HSE06 on r²SCAN geometries gives an O atom (bonded to 3 In and 1 Zn; 3.54 Å from the defect) at an O vacancy (charge 0; the missing O was bonded to 2 In and 1 Ga; nearest metals Ga at 1.6 Å, In at 1.8 Å, In at 2.4 Å, Ga at 3.3 Å and Zn at 3.4 Å) in amorphous InGaZnO4 generated with a cooling rate of 3 K/ps (remark: such values missed their lab check; a learned potential made the glass) a ¹⁷O quadrupolar coupling constant C_Q of -2.56 MHz.